First-principles data

WRuCoNi [Pmmm], +3% biaxial strain in the (001) plane, other dimensions held; GGA-PBEsol; average DOS within approximately ±0.2 eV of the Fermi level: 0.758 states/eV per atom; mean carrier speed at the Fermi energy: 2.660 10⁵ m/s; electron spin polarization in an energy window around E_F: -31.98 %; maximum site-projected spin moment: 0.627 μB; energy relative to the unstrained structure: 45.19 meV/atom; mean biaxial stress (tension positive): 18.15 GPa
orthorhombic NbO4Tl [Pnc2]; SevenNet-l3i5 (machine-learned potential); enthalpy of formation: -1.74 eV per atom
trigonal AgLaLi2P2 [P-3m1], +3% axial strain along [0001] at fixed cross-section; DFT-LDA; energy relative to the unstrained structure: 6.539 meV/atom; uniaxial stress (+ tensile, − compressive): 4.157 GPa
orthorhombic Bi2CsLi4Rb [Pmm2]; DFT-LDA; incompressibility: 18 GPa